Computed values

According to r²SCAN+rVV10, one NH3 molecule in low-density non-crystalline SiO2 (at one cell's bottleneck, centred 2.79 Å from the nearest atom of the undisturbed glass, closest contact H to O 2.28 Å, at the transition state) (remark: the glass is a bond-switching model; what the saddle joins is unconfirmed; the top is approximate, as no saddle converged) has a rigid-host harmonic frequency ω of guest mode 7 (in descending order of frequency) of 270 cm⁻¹, a rigid-host harmonic frequency ω of guest mode 8 (in descending order of frequency) of 230 cm⁻¹, a rigid-host harmonic frequency ω of guest mode 9 (in descending order of frequency) of 180 cm⁻¹, a rigid-host harmonic frequency ω of guest mode 10 (in descending order of frequency) of 160 cm⁻¹ and a rigid-host harmonic frequency ω of guest mode 11 (in descending order of frequency) of 100 cm⁻¹. At the r²SCAN+rVV10 + transition-state theory with a kT/h prefactor level, an O vacancy near the interface of amorphous Al2O3 on amorphous InGaZn4O7 (1.4 Å into the amorphous InGaZn4O7 from interface 2, total charge 0, reaction: the O vacancy + H2 → 2 H on its cations) (remark: one path at one site in one model; the reactants have a lower arrangement; not checked against measurements) shows a log10 of the ZPE-corrected forward rate constant in s⁻¹ at 125 °C of 7.2 and a log10 of the ZPE-corrected forward rate constant in s⁻¹ at 400 °C of 9.7. At the r²SCAN+rVV10 level, C2H4 adsorbed on amorphous Al2O3 with 7.2 OH per nm² (coverage 0.90 per nm², intact) (remark: one small patch, and a learned potential made the glass; the surface is metastable, as it has a lower form) shows a surface preparation energy (distortion to the adsorption geometry) of 0.10 eV, a distortion energy of the adsorbate, E_dist,ads of 0.00 eV, an interaction energy of the deformed adsorbate and surface of -0.56 eV, a ΔEc,nl on adsorption (nonlocal dispersion term) of -0.18 eV, a ZPE change on adsorption of 0.05 eV and a highest harmonic vibrational frequency of the adsorbate of 3228 cm⁻¹. At the r²SCAN ΔSCF on r²SCAN+rVV10 geometries level, a C atom (in C12H13Ru; bonded to H and 2 C, and to 2 Ru of the surface; one of 2 alike) of reacted (benzene)(1,3-cyclohexadiene)ruthenium (split into C12H13Ru (on Ru) and H (on Ru)) on adsorbate-free Ru(0001) (coverage 0.99 per nm²) (remark: not checked against measurements; other products may be lower) shows a core-level C 1s binding-energy shift (relative to C bonded to H, 2 C and Ru in gaseous Ru(C6H6)(chd), 1.41, 1.42 and 2.24 Å from its heavy neighbours, after adding the adsorbate-free surface's work function) of -0.55 eV, an initial-state part of the C 1s shift (relative to C bonded to H, 2 C and Ru in gaseous Ru(C6H6)(chd), 1.41, 1.42 and 2.24 Å from its heavy neighbours, after adding the adsorbate-free surface's work function) of 2.01 eV and a final-state (screening) part of the C 1s shift (relative to C bonded to H, 2 C and Ru in gaseous Ru(C6H6)(chd), 1.41, 1.42 and 2.24 Å from its heavy neighbours, after adding the adsorbate-free surface's work function) of -2.56 eV. At the RPBE on r²SCAN geometries level, one impact of a neutral 25 eV Ar atom on p(2×2)-reconstructed Si(100) (initially bare, buckled dimers) after an uptake of 13.5 F atoms nm⁻² (incident along the normal, on a line that passes 0.72 Å from F 1.0 Å above the top and 1.81 Å from Si 0.2 Å below the top, slab at 0 K, at the moment of the greatest force on the projectile) (remark: not checked against measurements; one trajectory, not a mean) shows a potential energy relative to the slab at rest and the projectile at infinity of 9.05 eV. At the r²SCAN+rVV10 level, a Pca2_1 HfO2 (111) slab in vacuum (3 cation layers) (polar axis c, 1×2 cell, with 1 × (O²⁻ added on the positive face and O²⁻ taken off on the negative face) per 90 Å² cell) (remark: not checked against measurements) shows a σ_surf along the 7.11 Å cell vector (tension-positive convention) of 5.72 N/m, a tension-positive surface stress at right angles to the cell's 7.11 Å side of 3.37 N/m and an unsigned shear surface stress along the cell's 7.11 Å side of 0.61 N/m. At the DD-r²SCAN level, Co on Ga's site in CuAu-I ordered InGaAs2 (space group P-4m2) (an ordered alloy, in its lowest form at each charge) (remark: not checked against measurements) shows a V_rel (q = -1, EF = VBM) of -3.8 Å3, a relaxation volume at charge -1, Fermi level at the bottom of the conduction band of -19.7 Å3, a biaxial strain coefficient of the formation energy ((001) plane, tensile strain positive) in charge state -1, Fermi energy at the valence-band maximum of 41 meV/% and a change in formation energy per unit tensile strain under uniaxial stress along [100] of the tetragonal cell, charge state -1, Fermi level at the valence band maximum of 20 meV/%. At the r²SCAN+rVV10//rev-vdW-DF2 level, CHOH* dissociation into HCO* and H* on the Si-terminated C49-TiSi2(021) surface (a < c < b) (remark: not checked against measurements) shows a ΔEr (each adsorbed species calculated separately) of -0.71 eV.